According to r2SCAN with semicore states, an In atom (bonded to 6 O at 2.11 to 2.27 Å) in amorphous In-Zn oxide (In:Zn = 2:1) (defect-free, quenched sample 4) (remark: such values missed their lab check, which had only other elements; a learned potential made the glass) has a quadrupole coupling C_Q of ¹¹⁵In of 191 MHz.